The reaction O-H* + SiMe3(NMe2) → O-SiMe2(NMe2)* + CH4 (first ligand exchange) on hydroxylated α-cristobalite SiO$_2$(101) with 4.9 single silanols per nm² (1.63 nm² supercell) was studied in RPBE//r2SCAN+rVV10 (remark: r2SCAN+rVV10 missed its lab check on barriers; a higher saddle may lie on the way), where its activation barrier (from the adsorbed state) equals 1.99 eV, its transition-state energy (relative to the separated reactants) equals 2.00 eV and its reverse barrier (from the adsorbed products) equals 2.90 eV.
The reaction Si2H6(g) → Si2H5* + H* (dissociative adsorption) at the two atoms of one dimer (bare Si and bare Si) on otherwise Br-covered Si(001)-2×1 (2.36 nm² cell) was studied in HSE06-D3(BJ)//r2SCAN+rVV10 (remark: r2SCAN+rVV10 missed its lab check on barriers), where its activation barrier (from the adsorbed state) equals 0.16 eV, its transition-state energy (relative to the separated reactants) equals -0.63 eV, its reverse barrier equals 1.96 eV and its overall barrier (largest rise from any state to a later one) equals 0.16 eV.